ordered Hf0.75Zr0.25O2 (space group P-4m2, No. 115), bismuth-for-hafnium substitution (BiHf) (site 1 of 2), 8.33% Bi; PBEsol; M_tot per cell 1 μ_B; largest single-site spin moment (m_max) 0.184 μ_B
LaIrSi3 (space group I4mm, No. 107), platinum-for-iridium substitution (PtIr), 1 in 5; r2SCAN; a-axis length 4.302 Å; c-axis lattice parameter 9.824 Å; mean dopant–neighbour distance over the 5 closest atoms 2.437 Å; change in average atomic volume 0.247 %